HSE06 on r2SCAN+rVV10 geometries predicts that layered hexagonal (held flat) Al0.75Sc0.25N with Ga on 8.33% of the cation sites (clamped to the wurtzite phase's (0001) plane at 0% biaxial strain, one quasi-random Al32Sc12Ga4N48 cell) (remark: this method missed its lab check) has a calculated band gap (counting any defect levels) of 2.9 eV. transition-state theory on r2SCAN+rVV10 predicts that the reaction HfCpCl3 → Hf(C5H5)Cl2* + Cl* (HfCpCl3 = trichloro(cyclopentadienyl)hafnium) at a full inhibitor layer of (dimethylamino)trimethylsilane (bound by SiMe3(NMe2) → SiC5H14N* + ½ H2; 2.0 per nm²), less one molecule per cell, on bare W(110) (1.48 nm² cell, gas at 10 Pa) (remark: not checked against measurements; an upper limit; with estimated vibrations) has a log10 of the net rate per site in s⁻¹, ignoring competing reactions (150 °C) of 4.1, a log10 of the net rate per site in s⁻¹, ignoring competing reactions (250 °C) of 4.1 and a log10 of the net rate per site in s⁻¹, ignoring competing reactions (350 °C) of 4.1. r2SCAN+rVV10 predicts that the 10-cation-layer rutile (P42/mnm) TiO2(001) slab in vacuum (+2% in-plane biaxial strain, unpassivated) (remark: not checked against measurements) has a spacing between cation layers 1 and 2 (counted from the face with the higher vacuum level) of 0.805 Å, a spacing between cation layers 2 and 3 (counted from the face with the higher vacuum level) of 2.039 Å, a spacing between cation layers 3 and 4 (counted from the face with the higher vacuum level) of 1.032 Å, a spacing between cation layers 4 and 5 (counted from the face with the higher vacuum level) of 1.873 Å, a spacing between cation layers 5 and 6 (counted from the face with the higher vacuum level) of 1.090 Å and a spacing between cation layers 6 and 7 (counted from the face with the higher vacuum level) of 1.874 Å. r2SCAN+rVV10//rev-vdW-DF2 gives Hdmpd adsorbed on Ru(0001) (Hdmpd: 2,4-dimethyl-1,3-pentadiene) (remark: the same calculation in rev-vdW-DF2 missed its lab check on binding energies) a harmonic free energy of adsorption at 10 Pa (200 °C) of -1.59 eV, a harmonic free energy of adsorption at 10 Pa (300 °C) of -1.28 eV and a harmonic free energy of adsorption at 10 Pa (400 °C) of -0.97 eV. DD-RSH-CAM predicts that a Cr_C center in 3C-SiC (remark: less sure for a partly filled d or f shell; this method missed its lab check) has a transition level above valence band (+3/+2) of 0.70 eV, a transition level below conduction band (+3/+2) of 1.75 eV, a transition level above valence band (+2/+1) of 0.97 eV and a transition level below conduction band (+2/+1) of 1.47 eV. DD-r2SCAN predicts that a N_O center in monoclinic HfO2 (O site type: 3 × Hf at mean 2.08 Å, spin polarization 0 μB at q = +3 and 1 μB at q = +2, metastable minimum used for q = +3) (remark: one charge is never the lowest (negative U); a lower electronic state was found; the host itself traps this carrier about as well) has a transition level above valence band (+3/+2) of 0.68 eV and a transition level below conduction band (+3/+2) of 5.90 eV. HSE06 + transition-state theory with r2SCAN prefactors gives H_i defect in amorphous In-Ga-Zn oxide, cation ratio In:Ga:Zn = 4:1:1 (realization no. 7 of the 174-atom cell) (remark: a learned potential made the glass; the activation energy is too high, to judge by measurements; corrected for the glass's own relaxation) an activation energy of the defect's diffusivity (charge +1, 100 to 400 °C) of 1.05 eV and a log10 of the diffusivity's Arrhenius prefactor in cm²/s (charge +1, 100 to 400 °C) of -1.3. RPBE//rev-vdW-DF2 gives the reaction SiH2I2* → SiHI2* + H* on Si-terminated CoSi2(111) precovered with 4.0 (Cp) per nm² (1.49 nm² cell) an energy of the transition state relative to the gas-phase reactant of 2.02 eV. r2SCAN-D4/SMD//B3LYP-D4 with no outer waters and a literature proton hydration energy gives H⁺ release from aqueous [Fe(C6H6O7)(H2O)4]⁺ with elimination of H2O to form dissolved [Fe(C6H5O7)(H2O)3] (ligand, in any protonation state: citrate) (remark: the same calculation in ωB97M-V/SMD missed its lab check; the method's mean absolute error on like measurements is 4.0 log units) a pKa at 25 °C of -2.0. r2SCAN+rVV10 gives NH3 on TiN(111) covered by a full layer of F at the positions the next N atoms would take (1.08 intact molecules per nm²) (remark: an idealized termination) a deformation energy of the surface of 0.04 eV, a deformation energy of the adsorbate of 0.00 eV, an interaction energy of the deformed adsorbate and surface of -0.20 eV, a nonlocal dispersion term of the adsorption energy of -0.10 eV, a zero-point energy change on adsorption of 0.03 eV and a highest harmonic wavenumber of the adsorbate of 3589 cm-1. DFT (r2SCAN) predicts that an interstitial O2 in amorphous InGaZnO_x (In:Ga:Zn = 3:1:2) (charge -1, as a superoxide ion, with O bonded to Zn at 2.25 Å, In at 2.38 Å, and O bonded to Zn at 2.25 Å, In at 2.48 Å) (remark: a learned potential made the glass) has a O-O bond length of 1.320 Å, a highest harmonic wavenumber of the defect's atoms, with the host held of 1188 cm-1 and a mean Bader charge of that O of -0.41 e. HSE06-D3//r2SCAN+rVV10 predicts that XeF2 on unpassivated amorphous InGaZnO4 (coverage 0.86 per nm², reacted: split into Xe (on Zn) and 2 × F (on Ga), 2 Xe-F bonds opened) (remark: not checked against measurements; one small patch, and a learned potential made the glass; other products may be lower) has a reactive adsorption energy from the gas (negative if exothermic) of -2.99 eV.